When trigonal MgO₄Zn₃ (No. 156) (+0.8% biaxial strain in the (0001) plane) is calculated with rigid-ion Morse (force field), the volume is 11.8 Å³ per atom. We ran GGA-PBE on cubic PtSiZr (No. 216) (on the lattice of TiPtSi) and found that its static dielectric constant is 18.7. When Ti5NbN6 (C2/m) (+3% biaxial strain in the (001) plane) is calculated with GFN1-xTB (tight binding), the volume is 8.9 Å³ per atom. We ran GGA-PBEsol on cubic As₂Sn₃ (No. 224) (at 1.5 GPa) (remark: doubtful: the k-mesh, or the interpolation on it, may be too coarse) and found that its average DOS within approximately ±0.2 eV of the Fermi level is 0.289 states/eV per atom. When monoclinic Al₂GaIn₃Sb₆ (No. 8) is calculated with SevenNet-l3i5+D3(BJ) (machine-learned potential), the enthalpy of formation is -0.05 eV per atom. We ran GGA-PBEsol on H-phase AlNTi₂ (-3% biaxial strain in the (0001) plane) and found that its lattice strain Δd/d0 of the (0001) planes is 1.799 %. When AlAs (F-43m) is measured, the smallest direct gap is 3.1 eV (300 K, at Gamma). When wurtzite AlAs (P63mc) is calculated with GW (G0W0 from PBEsol), the calculated lowest direct bandgap is 2.601 eV. We ran GGA-PBE on tetragonal BaHf₂O₆Sr (No. 123) (+2% biaxial strain in the (001) plane, other dimensions held) (remark: doubtful) and found that its harmonic mean of the directional hole effective masses is 1.309 m0. When tetragonal I₆Li₂Pd (No. 139) is calculated with PET-OMat-S (machine-learned potential), the lowest zone-center optical phonon frequency (negative if imaginary) is -161.9 1/cm. When Ba3ZrHf2O9 (P-3m1) (on the lattice of Ba3ZrTi2O9) is calculated with GGA-PBEsol, the calculated lowest direct bandgap is 3.574 eV. When tetragonal CdSe₂Sn (No. 123) (+1.2% uniaxial strain along [001]) is calculated with PET-OMAD-S (machine-learned potential), the volume is 24.3 Å³ per atom. We ran GW (G0W0 from PBE) on Ba2SnTiO6 (P4mm) and found that its calculated lowest direct bandgap is 4.655 eV. We ran GGA-PBEsol on tetragonal AsFe₄P (No. 99) (+1.2% biaxial strain in the (001) plane) and found that its calculated VBM–CBM gap is 0.00 eV. When Sn3SiC4 (P-43m) (+2.4% biaxial strain in the (001) plane) is calculated with GGA-PBE, the volume is 15.1 Å³ per atom. When monoclinic C₂N₂Nb₃Ta (No. 6) is calculated with LAK, the average DOS within approximately ±0.2 eV of the Fermi level is 0.514 states/eV per atom. We ran GGA-PBEsol on tetragonal I₂Na₄Se₂Sr (No. 123) and found that its enthalpy of formation is -1.26 eV per atom. When CuAu-ordered GaInSb₂ is calculated with GGA-PBE, the B0 is 40 GPa. When cubic Al₃Y (No. 225) is calculated with SevenNet-0 (machine-learned potential), the volume is 19.1 Å³ per atom. When orthorhombic MnSeTe₃Zn₃ (No. 38) (at 4 GPa) is calculated with GGA-PBEsol, the highest spin moment of any atom is 4.030 μ_B. When hexagonal Ge₃Si (No. 187) (-2% uniaxial strain along [0001]) is calculated with rev-vdW-DF2, the calculated VBM–CBM gap is 0.00 eV. When trigonal CdSe₂Zn (No. 164) is calculated with LDA (VWN), the electron effective mass is 0.10 m0. When tetragonal MgO₂Zn (No. 115) (-0.75% biaxial strain in the (001) plane) is calculated with r²SCAN, the lowest zone-center optical phonon frequency (negative if imaginary) is 184.1 1/cm and the mean electronic dielectric constant ε∞ is 3.438. We ran GGA-PBE on cubic RuSi₂ (No. 225) (remark: without LO-TO splitting) and found that its highest Γ-point phonon frequency is 251 1/cm. When monoclinic Co₃Pd (No. 12) (no spin) is calculated with GGA-PBE (remark: doubtful: it includes the strain energy of another functional's geometry), the total energy with respect to the ferromagnetically initialised solution is 373.3 meV per Co atom.